Simulation summary

Compound; Space group; Functional; Remark; Energy liberated by reaction with solid Al [eV per Al atom]
tetragonal intermetallic Fe5Ir3; P4/mmm, #123; r²SCAN; the crystal is unstable; 2.24
monoclinic intermetallic Y2CuAl3; Cm, #8; r²SCAN; the crystal is unstable; 0.79
hexagonal intermetallic LuNiAl; P-62m, #189; r²SCAN; the crystal is unstable; 0.85
Zr2Al; I4/mcm; r²SCAN; the crystal is unstable; 1.44